{"compound": "amorphous InGaZnO4 of low density (4.75 g/cm³)", "system": "Zn atom (bonded to 4 O at 1.94 to 2.04 Å), defect-free, quenched sample 3", "method": "LAK on r²SCAN geometries", "remark": "such values missed their lab check; a learned potential made the glass; the sign means little, as η is near 1", "zinc-67 quadrupolar coupling C_Q [MHz]": 20.3}